Simulation summary

YCu₂Al₃ in P6/mmm, [0001]–[112̄0] shear strain: +1.5% / r2SCAN+SOC / density of states within about 0.2 eV of the Fermi level 0.234 states/eV per atom / energy relative to the unstrained cell 1.008 meV/atom / shear stress 1.311 GPa
NiAl₄Ge in P4/mmm / r2SCAN meta-GGA / density of states within about 0.2 eV of the Fermi level 0.283 states/eV per atom